First-principles data

Na2SrSe2 (P-3m1), -2% biaxial strain in the (11-20) plane by HSE06 -> atomic volume 27 Å³/atom